Compound & Space group & Case & Theory & Remark & Result \\
\hline
BHf$_2$Te & R-3m & - & r2SCAN & without LO-TO splitting & highest optical phonon frequency at Γ 529 cm⁻¹ \\
Sn$_2$Te$_5$ & C2/m & - & r2SCAN & - & lowest q = 0 optical phonon frequency ν$_{opt}$ (minus sign if imaginary) 20.67 cm⁻¹ \\
half-Heusler GeHfPt & - & +3.6% uniaxial strain along [001], other dimensions held & LDA & - & ΔE vs. the undeformed cell 16.34 meV per atom; uniaxial stress (tension positive) 7.723 GPa \\
LiO$_4$RbZn$_3$ & Cm & - & HSE12s & - & theoretical E$_g$ (direct) 3.752 eV \\